First-principles data

| Formula | Symmetry | Method | Result |
|---|---|---|---|
| Mn$_{2}$Co$_{3}$Zn | Cmmm | r2SCAN + SOC | orbital magnetic moment of manganese with spins along the b axis 0.013 Bohr magnetons; orbital magnetic moment of zinc with spins along the b axis -0.002 Bohr magnetons; m$_{orb}$(Mn) for M ∥ c 0.012 Bohr magnetons; m$_{orb}$(Zn) for M ∥ c -0.002 Bohr magnetons |
| MnZn$_{2}$Ga | P4/mmm | r2SCAN + SOC | m$_{orb}$(Mn) for M ∥ c 0.016 Bohr magnetons; m$_{orb}$(Ga) for M ∥ c -0.003 Bohr magnetons; Mn orbital moment for magnetization along the a axis 0.014 Bohr magnetons; Ga orbital moment for magnetization along the a axis -0.001 Bohr magnetons |